DFT results

compound  method  remark  result
reaction Ru(C2H5)Cp(CO)2* + O* → Ru(CH3CH)Cp(CO)2* + OH* on Ru(10-15)  harmonic transition-state theory on optB88-vdW//rev-vdW-DF2  the same calculation in rev-vdW-DF2 missed its lab check on barriers  base-10 logarithm of the per-site forward rate constant in s⁻¹ at 200 °C and unit coverages -11.8; base-10 logarithm of the per-site forward rate constant in s⁻¹ at 300 °C and unit coverages -7.4; base-10 logarithm of the per-site forward rate constant in s⁻¹ at 400 °C and unit coverages -4.3; log10 of the backward rate constant in site⁻¹ s⁻¹ at 300 °C and unit coverages -10.2
the reaction CHCO* → CH* + CO* on Mo(111)  harmonic transition-state theory on r2SCAN+rVV10//rev-vdW-DF2  the same calculation in rev-vdW-DF2 missed its lab check on barriers  log10(k1/s⁻¹), forward step, T = 200 °C 7.7; log10(k1/s⁻¹), forward step, T = 300 °C 8.7; log10(k1/s⁻¹), forward step, T = 400 °C 9.4; log10 of the backward rate constant in site⁻¹ s⁻¹ at 300 °C and unit coverages 10.2